r2SCAN gives orthorhombic Sn2SiGeO8 (No. 71) ((001) in-plane biaxial strain of +1%) an electron effective mass m* of 0.22 m_e. r2SCAN gives Tl4V2O7 (P-3m1) (remark: doubtful) an electron effective mass m* of 1.39 m_e. PBEsol gives rhombohedral BiAgSeTe (No. 160) ((11-20) in-plane biaxial strain of +1.2%) (remark: doubtful: the k-points may have missed a band edge, or a crossing of bands) an electron effective mass m* of 0.38 m_e. LDA (VWN) gives orthorhombic stannous selenide (No. 63) (uniaxial [100] strain of -1.5%) an electron effective mass m* of 0.23 m_e. PBEsol predicts that monoclinic ScYSi2O7 (No. 5) ((001) in-plane biaxial strain of +2.4%) (remark: doubtful) has an electron effective mass m* of 1.94 m_e. LDA gives monoclinic ordered Hf0.25Ti0.75O2 (No. 10) ((100) in-plane biaxial strain of -1%) (remark: doubtful) an electron effective mass m* of 0.91 m_e. LDA predicts that monoclinic Ga2ScYO6 (No. 14) ((001) in-plane biaxial strain of -2%) has an electron effective mass m* of 0.40 m_e. PBEsol+D3 gives trigonal Al2CS (No. 156) ((11-20) in-plane biaxial strain of -2.4%) an electron effective mass m* of 0.36 m_e. revTPSS gives rhombohedral GaBP2 (No. 160) an electron effective mass m* of 0.31 m_e. PBEsol predicts that double perovskite barium zinc tungstate (uniaxial [110] strain of -2.4%) has an electron effective mass m* of 1.44 m_e. r2SCAN gives hexagonal CSiO4 (No. 187) an electron effective mass m* of 0.65 m_e. WC gives Sn3GeSi2N8 (Imm2) an electron effective mass m* of 0.18 m_e. r2SCAN predicts that GeSi2 (P-3m1) (+1% biaxial strain in the (0001) plane) has an electron effective mass m* of 0.28 m_e. PBE gives monoclinic Ta2ScLaO8 (No. 8) an electron effective mass m* of 1.50 m_e. PBE gives Zn3SeTe2 (Imm2) an electron effective mass m* of 0.08 m_e. PBEsol predicts that HfGeSi4N8 (I-4) (+1.5% uniaxial strain along [001], other dimensions held) has an electron effective mass m* of 0.49 m_e. PBE predicts that MgScLuO4 (I4mm) has an electron effective mass m* of 0.81 m_e. LAK predicts that K2AgSbBr6 (Fm-3m) has an electron effective mass m* of 0.29 m_e. vdW-DF-cx predicts that ZnO (P42/mnm) (+3% biaxial strain in the (001) plane, other dimensions held) has an electron effective mass m* of 0.16 m_e. Measurements on unstrained ZnO (wurtzite, P63mc) find an electron mass of 0.24 m_e. r²SCAN+rVV10 gives tetragonal Sn2LaKO6 (No. 123) an electron effective mass m* of 0.24 m_e. r2SCAN gives triclinic HfGeSi2O8 (No. 1) an electron effective mass m* of 1.98 m_e. LDA predicts that ScAlO3 (R3c) (remark: doubtful) has an electron effective mass m* of 2.73 m_e. PBEsol predicts that trigonal Al4ScBN6 (No. 156) has an electron effective mass m* of 0.76 m_e. AM05 predicts that tetragonal SnZr2Sr3O9 (No. 123) has an electron effective mass m* of 0.42 m_e.